First-principles data

## alpha-Al2O3 (space group R-3c), complex of a F-on-O substitution and an Y-on-Al substitution, charge 0, spin 1/2, about C1 symmetry, nucleus: Al with 6 O at 1.77 to 2.00 Å, 3.6 Å from the atom with the most spin
PBEsol on HSE06 geometries results
remark: this charge is never the stable one; the isotropic part lacks core polarization
isotropic ²⁷Al HFCC: 39.5 MHz
²⁷Al anisotropic hyperfine constant b (A∥ = a + 2b): 1.30 MHz

## AlN, complex of a Mg-on-Al substitution and H in an interstitial position, charge -1, spin 1/2, about Cs symmetry, nucleus: Al with 4 N at 1.87 to 1.92 Å and 1 H at 1.97 Å, 1.97 Å from the atom with the most spin, mean of 2 alike
DD-PBE0 on HSE06 geometries results
remark: this charge is never the stable one; the isotropic part lacks core polarization
isotropic ²⁷Al HFCC: -13.1 MHz
²⁷Al anisotropic hyperfine constant b (A∥ = a + 2b): 1.40 MHz